Computed values

| Compound | Space group | Case | Functional | Remark | Result |
|---|---|---|---|---|---|
| tetragonal Rh2ZnIn | No. 123 | +1% biaxial strain parallel to (110) | GGA-PBEsol | - | N(E) within ~0.2 eV of E_F 0.330 states/eV per atom; average band velocity magnitude at E_F 5.982 10⁵ m/s; strain energy E_s 2.989 meV/atom; average of the two in-plane principal stresses (tension taken as positive) 3.184 GPa |
| tetragonal Rb2NiBr5 | No. 107 | - | LDA | doubtful: it includes the strain energy of another functional's geometry | formation energy -1.3 eV atom⁻¹ |
| MoMnFeAl | P4mm | - | HSEsol | - | elastic stiffness coefficient c13 129.5 GPa; elastic stiffness coefficient c33 447.4 GPa; elastic stiffness coefficient c44 151.7 GPa; Poisson's ratio (Hill) 0.231; speed of sound (longitudinal, polycrystalline) 7.626 km/s; speed of sound (shear waves, polycrystal) 4.509 km/s |
| CsAg3Br4 | Pm-3m | - | LDA | - | CBM effective mass 0.19 m_0 |
| monoclinic In4AlGaP2As4 | No. 8 | - | HSE06 | without LO-TO splitting | highest optical phonon frequency at Γ 359 1/cm |
| monoclinic Ga2AsSb | No. 8 | - | r²SCAN | - | lowest zone-center optical phonon frequency (negative if imaginary) 50.29 1/cm |
| tetragonal HfPdIn2 | No. 123 | - | vdW-DF3-opt1 | - | mean atomic volume 19 Å³/atom |
| tetragonal Cs2Na2OIBr | No. 107 | - | PBEsol0 | - | calculated band gap E_g 3.4 eV |
| AsSBr | P21/m | - | PBEsol+D3(BJ) | - | lowest zone-center optical phonon frequency (negative if imaginary) 81.62 1/cm |
| tetragonal LaCo2BGe | No. 107 | - | r²SCAN-L | - | N(E) within ~0.2 eV of E_F 0.585 states/eV per atom |
| hexagonal CaYPt4Ga2 | No. 187 | - | GGA-PBEsol | without LO-TO splitting | highest optical phonon frequency at Γ 228 1/cm |
| monoclinic Au2AgZn | No. 6 | - | r²SCAN | doubtful | average band velocity magnitude at E_F 10.67 10⁵ m/s |